Computed values

Calculations on Cr1 Eu2 Mn1 Sb4 [No. 44] with r2SCAN (remark: doubtful) yield an E_f of -0.7 eV/atom.
With PBE, we obtain for Ga2 In1 O6 Sc1 [No. 146] (remark: doubtful: it includes the strain energy of another functional's geometry) an E_f of -2.1 eV/atom.
Calculations on BiAsTe [P3m1] with PBE+D3(BJ) yield an E_f of 0.0 eV/atom.
Calculations on Mo1 Se4 Ta1 [No. 187] with optB88-vdW yield an E_f of -0.7 eV/atom.
Measurements on Cl4 Ta1 (phase not stated) find a formation enthalpy of -168 kcal/mol (298 K). Calculations on Cl4 Ta1 [No. 124] with r2SCAN yield an E_f of -1.4 eV/atom.
Calculations on Ge2 O8 Si1 Sn1 [No. 65] with PBEsol yield an E_f of -2.0 eV/atom.
With PET-OMAD-S (machine-learned potential), we obtain for Ge1 Pb1 Se6 Sn4 [No. 12] an E_f of -0.4 eV/atom.
Calculations on Hf1 Li8 O6 [No. 148] with revTPSS (remark: doubtful: it includes the strain energy of another functional's geometry) yield an E_f of -2.3 eV/atom.
Calculations on WNi2Si3 [Pmc21] with PBE yield an E_f of -0.4 eV/atom.
With PBE, we obtain for Al1 As1 Ir2 Pt2 [No. 99] an E_f of -0.2 eV/atom.
Calculations on Nb1 Ru4 Ti2 W1 [No. 47] with PET-MAD-S 1.6 (machine-learned potential) yield an E_f of -0.4 eV/atom.
Calculations on AuGaTe2 [C2/m] with r2SCAN yield an E_f of -0.1 eV/atom.
Calculations on HfNbC2 [P4/mmm] with LDA yield an E_f of -0.9 eV/atom.
Calculations on C2 Mo1 Ti1 [No. 156] with LDA (remark: doubtful: it includes the strain energy of another functional's geometry) yield an E_f of -0.1 eV/atom.
Calculations on Ag4AsF [R-3m] with PBE yield an E_f of -0.2 eV/atom.
With PET-OMat-S (machine-learned potential), we obtain for ZnCu2 [I4/mmm] an E_f of -0.1 eV/atom.
Calculations on Cd1 Mg1 Te4 Zn2 [No. 8] with PBEsol yield an E_f of -0.5 eV/atom.
With PBEsol, we obtain for Ge3 Mo1 Si5 W3 [No. 99] an E_f of -0.3 eV/atom.
With r2SCAN, we obtain for Al2 Hf1 Mg1 O6 [No. 123] an E_f of -2.9 eV/atom.
With PET-OMat-S (machine-learned potential), we obtain for N8 Si5 Zr1 [No. 166] an E_f of -0.9 eV/atom.
With PET-MAD-S 1.6 (machine-learned potential), we obtain for Bi1 Sb1 [No. 225] an E_f of 0.0 eV/atom.
With r2SCAN, we obtain for GeSiCSn [R3m] (remark: doubtful: it includes the strain energy of another functional's geometry) an E_f of 0.5 eV/atom.
Calculations on Ba2BiTaO6 [Pmm2] with rVV10 yield an E_f of -2.6 eV/atom.
With PBEsol, we obtain for As3 Ga2 In1 [No. 186] an E_f of -0.2 eV/atom.
With MACE-MPA-0 (machine-learned potential), we obtain for Ca1 Mg1 P4 V2 [No. 123] an E_f of -0.3 eV/atom.
Calculations on Al1 B2 Ga3 N6 [No. 38] with rev-vdW-DF2 yield an E_f of -0.2 eV/atom.
With PET-MAD-S 1.6 (machine-learned potential), we obtain for As1 Rb1 S1 Zn2 [No. 119] an E_f of -0.7 eV/atom.
Calculations on Al1 Ga2 Lu1 O6 [No. 146] with SevenNet-0 (machine-learned potential) yield an E_f of -2.6 eV/atom.
Calculations on Ba2 O6 Ru1 Zr1 [No. 12] with revTPSS (remark: doubtful: it includes the strain energy of another functional's geometry) yield an E_f of -2.4 eV/atom.
Experiment gives HfN (B1, Fm-3m) a formation enthalpy of -88.2 kcal/mol (298 K). Calculations on HfN [P63/mmc] with PBEsol yield an E_f of -1.9 eV/atom.
Calculations on Mo3ReS4Se4 [P3m1] with PBE+D3(BJ) yield an E_f of -0.7 eV/atom.
Calculations on Au1 Ga3 [No. 139] with PBEsol yield an E_f of 0.0 eV/atom.